Simulation summary

Crystal & System & Method & Remark & Zero-point correction to the activation barrier [eV] \\
\hline
otherwise clean Si(001)-2×1 with its in-plane lattice constant strained by +3.0% & reaction BH2* → BH* + H* (decomposition of an adsorbed fragment; the group's H moves to a surface Si atom that is three or more bonds from its site, and its B atom bonds to a surface Si atom that is two bonds from its site) at the two atoms of one dimer (Si-BH2 and Si-H), 2.51 nm² simulation cell & r²SCAN+rVV10 & a bare dimer is flat rather than buckled in some state; on this stretched face a flat dimer may be lower; the surface rearranged as it relaxed & -0.12 \\